TmCr(BO<sub>3</sub>)<sub>2</sub> [R-3]
functional: r²SCAN+U
remark: 4f moments left out; the magnetic order is undecided
net magnetization: 0.3 Bohr magnetons per atom

Tm<sub>2</sub>NiAs<sub>2</sub> [P6<sub>3</sub>/mmc]
functional: GGA-PBE
remark: 4f moments left out
net magnetization: 0.0 Bohr magnetons per atom